Computed values

r²SCAN gives an In atom (with a share of the trapped electrons; neighbours O at 2.12, 2.15, 2.26 and 2.29 Å; nearest metal Zn at 2.99 Å; 2.86 Å from the defect) at interstitial H (charge -1; as a hydroxyl; nearest metals Zn at 2.6 Å, Zn at 2.7 Å, In at 2.7 Å, In at 2.9 Å and Zn at 3.4 Å) in non-crystalline InGaZnO₄ (remark: a learned potential made the glass; it may ionize in a larger cell; metals trap two of the electrons, and in HSE06 such forms are almost never as stable as charge +1) a change in s-orbital occupation in the atomic sphere relative to the same atom in the defect-free structure of 0.13.